First-principles data

| formula | space group | theory | result |
|---|---|---|---|
| B-V₂O₅ | - | DFT-r2SCAN | hole effective mass along the b axis 1.7 m_e; hole eff. mass (27° from a) 2.1 m_e; effective hole mass along a direction tilted 27° from the normal to the a–b plane 4.3 m_e |
| monoclinic K₃La₂AcS₆ | #12 | r²SCAN+rVV10 | hole effective mass along the b axis 2.0 m_e; m_h* along a 2.2 m_e; effective mass of holes along c* 4.6 m_e |
| BaPbAl4O8 | Imm2 | DFT-r2SCAN | m_h* along a 5.5 m_e; hole effective mass along the b axis 5.6 m_e; c-axis hole mass m_h,c 6.5 m_e |
| rhombohedral Li₆USe₆ | #166 | r²SCAN+rVV10 | m_h* (ab plane) 0.65 m_e; c-axis hole mass m_h,c 1.1 m_e |
| orthorhombic BaSrCdBiAs | #36 | r²SCAN+rVV10 | m_h* along a 0.15 m_e; hole effective mass along the b axis 1.0 m_e; c-axis hole mass m_h,c 1.4 m_e |
| orthorhombic CoWO₃F₂ | #63 | r²SCAN+U | c-axis hole mass m_h,c 5.4 m_e; m_h* along a 6.1 m_e |
| C12H16N2O4 | P-1 | r²SCAN+rVV10 | m_h* along a 2.1 m_e |
| monoclinic BiMgFeO₅ | #14 | r²SCAN+U | hole effective mass along the b axis 6.5 m_e; hole eff. mass (8° from c) 6.5 m_e; effective mass of holes at 8° to the bc-plane normal 33 m_e |
| tetragonal UGeO₄ | #141 | r²SCAN+U | m_h* (ab plane) 14 m_e; c-axis hole mass m_h,c 16 m_e |
| BaSrSi | Pnma | DFT-r2SCAN | hole effective mass along the b axis 1.8 m_e; c-axis hole mass m_h,c 1.9 m_e; m_h* along a 2.1 m_e |
| rhombohedral HgMnCl₆ | #166 | r²SCAN+U+rVV10 | m_h* (ab plane) 4.3 m_e; c-axis hole mass m_h,c 1.8 m_e |
| monoclinic C₂₀H₁₈OS | #4 | r²SCAN+rVV10 | hole eff. mass (12° from c) 7.1 m_e; hole effective mass along the b axis 7.7 m_e; effective mass of holes at 12° to the bc-plane normal 15 m_e |